Computed values

## intermetallic HfCo₂Ga [P4₂/mmc]
PBEsol+DMFT results
max. long-lived d moment (PM state): 0.268 μ_B
maximum instantaneous local moment of a d shell: 1.420 μ_B
ratio of the quasiparticle effective mass to the band mass: 1.481

## Al₅InAs₅Sb [Cm], +1.6% axial strain along [010] at fixed cross-section
B1WC results
calculated minimum direct energy gap: 1.710 eV

## Ta3CdN [Cmcm]
r²SCAN+SOC results
DOS within ~0.2 eV of E_F: 0.295 states/eV per atom

## SrO₂ (strontium peroxide) [Pnma], +1.6% equibiaxial strain in (001)
HSE06 results
calculated minimum direct energy gap: 4.787 eV
median optical transition energy: 11.67 eV

## MgLi₂SiTe₄ [I-4], cell parameters taken from Li₂MgGeTe₄
r2SCAN results
calculated band-gap energy: 2.15 eV

## wolframite-type nickel molybdate
r2SCAN results
net magnetic moment μ: 0.33 Bohr magnetons per atom

## sodium indium nickel fluoride Na₂InNiF₈ [P2/m], cell parameters taken from Ag₂InNiF₈
rev-vdW-DF2 results
average nearest-neighbor distance: 2.006 Å
mean Na-site bond distance (CN = 6): 2.368 Å

## W2Pb2S5Se3 [P3m1]
LDA results
DOS within ~0.4 eV of E_F: 0.452 states/eV per atom